DFT results

Crystal & Space group & System & Functional & Remark & Result \\
\hline
NbPd2Al3 & P4/mmm & (101) surface plane, film 8.5 angstroms in thickness & MS-PBEl & doubtful: it includes the strain energy of another functional's geometry & surface energy 1.92 J/m2 \\
ordered Ba0.5Ca0.5Au5 & Pmmm & neutral Ca_Au (site 4 of 5), 24-atom supercell & HSE06 & - & density of states within about 0.4 eV of the Fermi level 0.342 states/eV per atom \\